DFT results

formula, symmetry, theory, result
LaCuRhGe₂, "I4̄m2, No. 119", PET-OMAD-S (machine-learned potential), elastic stiffness constant C44 52.43 GPa; ν_VRH 0.330; vL (polycrystal) 4.426 km s⁻¹; transverse sound velocity vt of the polycrystalline aggregate 2.228 km s⁻¹; elastic-constant Debye temperature TD 283.8 K
Mg₂MnI₆, "P3̄1m, No. 162", rVV10, elastic stiffness constant C44 6.36 GPa; highest spin moment of any atom 4.514 μB; ν_VRH 0.282
LaAg₂Zn, "R3̄m, No. 166", PET-OMAD-S (machine-learned potential), elastic stiffness constant C44 18.62 GPa; ν_VRH 0.364; vL (polycrystal) 3.366 km s⁻¹; transverse sound velocity vt of the polycrystalline aggregate 1.558 km s⁻¹; elastic-constant Debye temperature TD 186.2 K
CaPdBN, "P4/nmm, No. 129", PET-MAD-S 1.6 (machine-learned potential), elastic stiffness constant C44 60.85 GPa; ν_VRH 0.275; vL (polycrystal) 6.246 km s⁻¹; transverse sound velocity vt of the polycrystalline aggregate 3.480 km s⁻¹; elastic-constant Debye temperature TD 485.4 K